Computed values

Compound  Space group  Case  Theory  Remark  Result
gas-phase dissociation BCl2(NHMe)⁺ → BCl2⁺ + NHMe  -  -  ωB97M-V//ωB97X-D3(BJ)  not checked against measurements  0 K dissociation energy 3.19 eV
(2×2)-O/Ru(0001) (0.25 ML, hcp hollow)  -  F atom (bonded to Ru of the surface) of intact adsorbed ClF3, coverage = 0.99/nm2  r2SCAN+rVV10  partly dissociated, with a bond stretched by over 18%; at best metastable, as a reacted form is lower  fluorine–ruthenium bond distance to the surface 2.05 Å; z coordinate relative to the highest non-hydrogen atom of the slab without adsorbate 0.8 Å
fluorine–rhenium neutral-atom pair in isolation  -  lowest state found, referenced to the free atoms  scalar-relativistic Hartree-Fock  not checked against measurements; lacks spin-orbit coupling, which matters here  interatomic potential at 0.8 Å 169.0 eV; interatomic potential at 0.9 Å 99.46 eV; interatomic potential at 1 Å 59.74 eV; interatomic potential at 1.1 Å 36.00 eV; interatomic potential at 1.2 Å 21.49 eV; interatomic potential at 1.3 Å 12.54 eV
free-standing HfO2 slab (parent phase: tetragonal P42/nmc, orientation: (110), cation layers: 4)  -  indexing cell: 3.6 × 3.6 × 5.2 Å, adsorbates: none, symmetry: constrained  r2SCAN+rVV10  not checked against measurements  relative energy of the parent bulk polymorph, referenced to bulk monoclinic P21/c 127.8 meV per cation
Ge(110) with a monolayer of H (one on each outermost Ge atom)  -  etch step (*Ge)(*GeH)2GeH + NH3(g) → (*Ge)(*GeH)GeH(NH2) + *GeH2 (NH3 breaking the Ge-Ge chain bond), cell area 1.36 nm²  transition-state theory on RPBE//r2SCAN+rVV10  r2SCAN+rVV10 missed its lab check on barriers  log10(r/s⁻¹) for barrier crossing per vacant site from the gas at 1 Torr and 25 °C -35.0; log10(r/s⁻¹) for barrier crossing per vacant site from the gas at 1 Torr and 250 °C -19.0; log10(r/s⁻¹) for barrier crossing per vacant site from the gas at 1 Torr and 600 °C -10.3
copper  No. 225  nitrogen interstitial  RPBE + defect scattering theory  -  dρ_0/dc (c → 0) 9.36 μΩ cm per at.%
clean W(110)  -  reaction HfCl4 → HfCl3* + Cl* at a full inhibitor layer of methanethiol (bound by MeSH → CH3S* + ½ H2; 8.1 per nm²), surface cell area 1.48 nm²  optB88-vdW//r2SCAN+rVV10  not checked against measurements; a product has no bond to the surface, and might desorb; other bonds change too; the inhibitors move aside, over an unknown barrier  ΔE_rxn (separated reactants → adsorbed products) -0.81 eV
ditantalum nitride  No. 162  vacancy-assisted gold migration, occupying the Ta lattice site, associated with a missing Ta atom  optB86b-vdW on r2SCAN geometries  not checked against measurements  solute–vacancy binding enthalpy at 0 K (positive when the pair is bound) 0.75 eV
a-MgSiO3  -  reaction Si-O + HF → Si-F + H-O of one molecule with one Si-O bond, at one 1.59 Å bond picked for a low transition state, with the attacked Si bonded to 4 O, and the leaving O to 1 Si and 2 Mg at angles of 90° and 135° to the bond, at the transition state  r2SCAN+rVV10  a learned potential made the glass; other bonds change too; the highest of 2 saddles; the attacked bond doesn't fully break  net charge on the attacked Si by Bader partitioning 3.22 e; q_Bader(leaving O) -1.53 e; Bader charge on the F atom of the molecule -0.85 e; Bader charge on the transferred H atom 0.67 e
Rh(acac)(CO)2 adsorbed on Rh(111) precovered with 10.2 O per nm²  -  1.57 nm² cell, acac: acetylacetonate  optB88-vdW//rev-vdW-DF2  the same calculation in rev-vdW-DF2 missed its lab check on clean surfaces  E_ad (negative = bound) -1.40 eV
O-transfer step from adsorbed MoO2 to the Mo(111) surface, MoO2* → MoO* + O*  -  -  optB88-vdW//rev-vdW-DF2  the same calculation in rev-vdW-DF2 missed its lab check  activation energy from the adsorbed reactant 1.12 eV
CH3 adsorbed on Ir(111) already carrying 7.8 CH adsorbates per square nanometre  -  supercell area of 1.03 nm²  rev-vdW-DF2  this method missed its lab check on clean surfaces  E_ad (negative = bound) -2.01 eV; weakening of adsorption relative to the clean surface (positive if weaker) 0.21 eV
TiO2:Al,H (rutile, 1 Al_Ti + 1 H_i in 8 f.u.)  -  most energetically favorable configuration examined, (110) film epitaxially constrained to the SnO2 lattice, symmetry P1  HSE06 on r2SCAN+rVV10 geometries  not checked against measurements  computed energy gap 3.93 eV
rutile germanium oxide  -  vacancy on the oxygen sublattice paired with nitrogen incorporated on the oxygen sublattice, most stable configuration of each charge state  DFT-r2SCAN  the supercell may bias an open shell's anisotropy; not checked against measurements  dE_f/dε_∥ ((001) biaxial strain, tension positive, charge state +2, E_F = E_VBM) -58 meV/%; rate of change of formation energy with axial tensile strain, stress applied along [100] only, charge +2, electron chemical potential at the valence band maximum -15 meV/%
surface reaction Al(CH3)2Cl2(ads) + RuCl3(ads) → Ru(CH3)Cl3(ads) + Al(CH3)Cl2(ads) on Al-terminated RuAl(100)  -  -  harmonic transition-state theory on optB88-vdW//rev-vdW-DF2  the same calculation in rev-vdW-DF2 missed its lab check on barriers; a bond is so stretched that an adsorbate may be little more than its pieces; the barrier may be far too high, as the path may not begin at the reactant's lowest pose; only an estimate, as no saddle converged  log10 k_fwd (s⁻¹ per site, unit coverages) at 200 °C 1.9; log10 k_fwd (s⁻¹ per site, unit coverages) at 300 °C 3.8; log10 k_fwd (s⁻¹ per site, unit coverages) at 400 °C 5.1
MIM structure with a monoclinic HfO2(010) dielectric and TiN(001) electrodes  -  O atom (bonded to 4 Hf at 2.13 to 2.46 Å and 1 Ti at 2.30 Å; 2.2 Å into the monoclinic HfO2(010) from the electrode's outer plane) in a stack  LAK ΔSCF on r2SCAN geometries  atoms' shifts narrowly missed their lab check; one small model of the interface; the stack has a lower, rebuilt form; the oxide's binding energies are probably too high  O 1s binding energy relative to the Fermi level, calibrated to one measured line 531.96 eV
gaseous OsF5⁻  -  anion of: osmium pentafluoride  ωB97M-V//ωB97X-D3(BJ)  -  2S+1 (ground state) 5
junction of amorphous HfO2 and amorphous SiO2 between TiN(001) slabs with its oxygen content raised by 1.7 atoms per square nanometer  -  Ti atom (bonded to 1 F at 1.98 Å and 5 N at 2.03 to 2.22 Å; bonded to the added F; in the electrode's outer plane against the amorphous HfO2) at interstitial F (1.8 Å into the amorphous HfO2 from the electrode's outer plane) in a stack  r2SCAN ΔSCF  atoms' shifts narrowly missed their lab check; one small model of the interface; includes a wider rearrangement of the stack  Ti 2p3/2 binding energy relative to the Fermi level, calibrated to one measured line 455.35 eV; ΔE_B(Ti 2p) relative to the electrode-interior average without the defect 0.22 eV
initially bare Pd(111), after adsorbing 7.6 H per nm²  -  removal of one surface atom as Pd(g), 0.79 nm² cell  r2SCAN+rVV10  not checked against measurements; an upper bound; its electronic state is in doubt; r2SCAN+rVV10's magnetism here may be an artefact  energy cost of removal at the easiest site found, with any ligands abstracted from the surface 5.49 eV
rutile (titania)  -  hydrogen interstitial, charge 0, spin 1/2, about C1 symmetry, nucleus: O with 3 Ti at 1.88 to 2.02 Å, 2.02 Å from the atom with the most spin  DFT-HSE06  -  ¹⁷O A_iso 7.31 MHz; electron–nuclear dipolar coupling constant T for ¹⁷O (A∥ = A_iso + 2T) -3.40 MHz; Voronoi atomic spin population ρ 0.015 electrons; s-orbital spin population in the atom's PAW sphere -0.001 electrons; N_p↑ − N_p↓ in the atom's PAW sphere -0.011 electrons
Cl atom transfer from adsorbed SiClN(CH3)2 to the Si-terminated NiSi2(111) surface, leaving SiN(CH3)2*  -  -  r2SCAN+rVV10//rev-vdW-DF2  the same calculation in rev-vdW-DF2 missed its lab check  activation energy from the adsorbed reactant 0.70 eV
perovskite SrTiO3 with 2 substitutional Al_Ti and 1 V_O in 4 formula units  -  stress-free P4/mmm structure, most stable ordering found, pseudocubic frame with a ≤ b ≤ c  DFT (LDA)  not checked against measurements  lattice parameter a 3.776 Å; cell parameter along the b axis 3.776 Å; unit-cell dimension c 3.852 Å; V_cell/Z 54.90 Å3; average cation–anion–cation bond angle between linked octahedra 171.7 degrees
clean Si0.5Ge0.5(001)-2×1  -  band of the Si-H stretch of SiH3 bonded to Si (one mode per cell) at the reacting site after the step SiH4(g) → SiH3* + H* (at the two atoms of one dimer (bare Si and bare Si)), 2.5 nm² surface cell  DFT-PBEsol  not checked against measurements; the product may have lower forms; rough, from few k-points  IR band intensity per simulation cell (sum over both field directions parallel to the surface) 74 km/mol
am-SiO2 with a surface concentration of 4.1 Si-CH3 moieties per nm²  -  O atom (in C2H4O2; bonded to H and C; donating an H bond to O) of reacted acetic acid (turned into C3H7O2 (with CH3 from the slab, on Si)), coverage = 0.69/nm2  HSE06 ΔSCF on r2SCAN+rVV10 geometries  its lab check passed, but had no case like this; one small patch, and a learned potential made the glass; other products may be lower  O 1s XPS peak position on a binding-energy scale zeroed at the adsorbate-free surface's vacuum level and calibrated with one measured line 537.19 eV; O 1s chemical shift referenced to the substrate's own O 1s line -0.09 eV